Simulation summary

Y2GeBr2 [R-3m] by MS2 (remark: doubtful: it includes the strain energy of another functional's geometry) -> E_f -1.6 eV per atom
W3V2N5 [P-6m2] by DFT (PBEsol) -> calculated band gap 0.0 eV
Ba2Sc2O5 [C2/m], on the lattice of Ba2In2O5 by DFT (r2SCAN) -> minimum optical phonon frequency ω_min at the Γ point (imaginary modes negative) 80.75 cm-1, mean high-frequency relative permittivity 3.813, directionally averaged long-wavelength refractive index 1.953
Al6CuIr [P4/mmm] by DFT (r2SCAN) -> density of electronic states g(E) within roughly 0.2 eV on either side of the Fermi level 0.348 states/eV per atom
Ni2Mn [C2/m] by DFT (PBEsol) (remark: not the ground state) -> minimum optical phonon frequency ω_min at the Γ point (imaginary modes negative) 162.7 cm-1
BiAgCd [P6_3mc] by hybrid DFT (HSE06) -> volume 26 Å^3/atom
ordered CaHf0.5Zr0.5Sb0.5P1.5 [Pm], biaxially strained by +0.5% in the (001) plane by DFT (r2SCAN) -> volume 23 Å^3/atom
HfZrSnS6 [Cm], +2% biaxial strain in the (001) plane by r2SCAN+D3(BJ) -> ΔE vs. the undeformed cell 8.856 meV per atom, average of the two in-plane principal stresses (tension taken as positive) 3.007 GPa
ordered NbAs0.25P0.75 [Pmm2], ε_biax = -4.5% in the (001) plane, all other strains zero by DFT (PBEsol) (remark: without LO-TO splitting) -> highest optical phonon frequency at Γ 445 cm-1
wurtzite MgSe by r2SCAN+D3(BJ)-ATM -> minimum optical phonon frequency ω_min at the Γ point (imaginary modes negative) 59.27 cm-1, mean high-frequency relative permittivity 4.239, directionally averaged long-wavelength refractive index 2.059, birefringence Δn (ne − no) 0.024 [expt.: MgSe (phase not stated): refractive index 2.42 (at 589 nm); MgSe (rock-salt, Fm-3m): electronic permittivity 5.95]
ordered Cs0.5K1.5AgSb [Pm] by PET-OMat-S+D3(BJ) (machine-learned potential) -> speed of sound (shear waves, polycrystal) 1.323 km/s, Debye temperature (elastic) 134.6 K
PbSi3C3Sn [Pm] by PET-OMAD-S (machine-learned potential) (remark: doubtful: it relaxed to a cell whose proportions differ from the given one's by over 8%) -> minimum optical phonon frequency ω_min at the Γ point (imaginary modes negative) 76.14 cm-1
Zn2CdSe3 [P3m1], under 1.5 GPa pressure by DFT (PBEsol) -> volume 24 Å^3/atom
LiZn2ScO4 [I-42m] by MACE-MPA-0 (machine-learned potential) -> modulus of rigidity (Hill average) 38.98 GPa, Hill Young's modulus EH 103.6 GPa, C11 126.8 GPa, C12 85.75 GPa, C13 86.20 GPa, C33 136.2 GPa
Ni2B [C2/m] by PBEsol+DMFT -> maximum dynamically screened moment of a d shell in the paramagnetic state 0.062 μ_B, maximum instantaneous local moment of a d shell 1.044 μ_B, effective mass enhancement 1.310
Tl3Y2LaS3TeSe2 [Cm] by hybrid DFT (HSE06) (remark: doubtful) -> me* 1.37 m₀